Calculated properties

When PdPtTe2 [C2/m] is calculated with LDA (remark: doubtful: it includes the strain energy of another functional's geometry), the energy of mixing from PdTe and PtTe in the P63/mmc structure is -10.68 meV/atom.